1. NbNiB4 (niobium nickel boride) in Cmmm, #65, on the lattice of ZrNiB4: r2SCAN theoretical E_gap 0.0 eV
2. Ti2Mo in P4/mmm: HSE06 theoretical E_gap 0.0 eV
3. Hf2C (hafnium carbide) in P42/mnm, #136: LDA theoretical E_gap 0.0 eV
4. intermetallic HfIr2Ga in I4/mmm, #139: MS1 theoretical E_gap 0.0 eV
5. intermetallic PtIrNi2Al4 in Pmm2, #25: PBEsol+DMFT theoretical E_gap 0.0 eV
6. HfZrSnN (hafnium zirconium tin nitride) in P-6m2, #187: HSE06 theoretical E_gap 0.0 eV
7. In5NP2As2 in R3m, #160, at 3 GPa: r2SCAN+D3(BJ)-ATM theoretical E_gap 0.0 eV
8. AuCu2AsTe4 in I-42m, #121: PBEsol theoretical E_gap 0.0 eV
9. CuGaS2 (copper gallium disulfide) in I-42d, #122, on the lattice of CuInS2: HSE06 theoretical E_gap 1.6 eV; vs observed: unstrained CuGaS2 (chalcopyrite, I-42d): band gap 2.43 eV (direct)
10. InAlN2 in P3m1, -1% biaxial strain in the (11-20) plane: DD-PBE0 theoretical E_gap 2.2 eV; vs observed: Al0.5In0.5N (alloy, wurtzite, P63mc): optical gap 2.56 eV (film, sputtered on sapphire, degenerate n-type 10^20-10^21 cm-3, Burstein-Moss shifted)
11. Y2C3N6 in C2/m, #12: GW (G0W0@r2SCAN) theoretical E_gap 4.2 eV
12. K2CdCl4 (potassium cadmium chloride) in C2/m, #12: DD-r2SCANH theoretical E_gap 7.0 eV